Computed values

hexagonal Nb₃S₄ in P6₃/m, hexagonal, (101̄0)-oriented surface
functional: the study of adsorption in HSE06 (starting from r²SCAN's structures)
ΔE_H* (HSE06): -1.15 eV

cubic OsRuHf₂ in Fm3̄m, cubic, (110)-oriented surface
functional: the study of adsorption in HSE06 (starting from r²SCAN's structures)
ΔE_H* (HSE06): -1.346 eV

orthorhombic IrZrSi in Pnma, orthorhombic, (210)-oriented surface
functional: the study of adsorption in HSE06 (starting from r²SCAN's structures)
ΔE_H* (HSE06): -0.809 eV

tetragonal Ti₃SiN in P4/mmm, tetragonal, (001)-oriented surface
functional: the study of adsorption in HSE06 (starting from r²SCAN's structures)
ΔE_H* (HSE06): -0.69 eV

tetragonal Mo₃Ge in P4₂/nbc, tetragonal, (110)-oriented surface
functional: the study of adsorption in HSE06 (starting from r²SCAN's structures)
ΔE_H* (HSE06): -0.78 eV
ΔE_N* (HSE06): -0.58 eV
E_ads(H) − E_ads(N) (HSE06): -0.21 eV

TiV5C6 in C2/m, (131) surface
functional: the study of adsorption in HSE06 (starting from r²SCAN's structures)
ΔE_H* (HSE06): -0.03 eV
adsorption energy E_ads of OH calculated with the HSE06 hybrid functional: -0.256 eV
HSE06 adsorption energy difference E_ads(H) − E_ads(OH): 0.23 eV

Hf4N5 in C2/m, (201) surface
functional: the study of adsorption in HSE06 (starting from r²SCAN's structures)
ΔE_H* (HSE06): -0.364 eV

monoclinic BaAs₂O₆ in C2/c, monoclinic, (021)-oriented surface
functional: the study of adsorption in HSE06 (starting from r²SCAN's structures)
ΔE_H* (HSE06): -0.34 eV

orthorhombic Zr₂Hf in Cmcm, orthorhombic, (131)-oriented surface
functional: the study of adsorption in HSE06 (starting from r²SCAN's structures)
ΔE_H* (HSE06): -1.24 eV

1T-ZrS2 in P-3m1, (0001) surface
functional: the study of adsorption in HSE06 (starting from r²SCAN+rVV10's structures)
remark: at this coverage
ΔE_H* (HSE06): 0.96 eV

zinc aluminate spinel in Fd3̄m, cubic, (100)-oriented surface
functional: the study of adsorption in HSE06 (starting from r²SCAN's structures)
ΔE_H* (HSE06): -0.41 eV

rhombohedral AgTlO₂ in R3̄m, rhombohedral, (011̄2)-oriented surface
functional: the study of adsorption in HSE06 (starting from r²SCAN's structures)
remark: at this coverage
ΔE_H* (HSE06): -1.22 eV

cubic AlTi₃C₄ in Pm3̄m, cubic, (100)-oriented surface
functional: the study of adsorption in HSE06 (starting from r²SCAN's structures)
remark: on one of two sides that nearly tie
ΔE_H* (HSE06): -1.46 eV
E_ads(H) − E_ads(S) (HSE06): 0.25 eV

tetragonal InAu₂Ho₂ in P4/mbm, tetragonal, (201)-oriented surface
functional: the study of adsorption in HSE06 (starting from r²SCAN's structures)
ΔE_H* (HSE06): -0.58 eV
ΔE_N* (HSE06): -0.75 eV
E_ads(H) − E_ads(N) (HSE06): 0.175 eV

monoclinic ZnNiY₂ in P2₁/m, monoclinic, (101̄)-oriented surface
functional: the study of adsorption in HSE06 (starting from r²SCAN's structures)
ΔE_H* (HSE06): -0.91 eV
adsorption energy E_ads of CH₃ calculated with the HSE06 hybrid functional: 0.07 eV
HSE06 adsorption energy difference E_ads(H) − E_ads(CH₃): -0.97 eV

Cu5Au in Cmmm, (131) surface
functional: the study of adsorption in HSE06 (starting from r²SCAN's structures)
ΔE_H* (HSE06): -0.29 eV
ΔE_S* (HSE06): -1.02 eV
E_ads(H) − E_ads(S) (HSE06): 0.73 eV